Simulation summary

Cd4Zn2S3Se3 [No. 156] was studied in LDA, where its calculated E_g^dir equals 0.317 eV.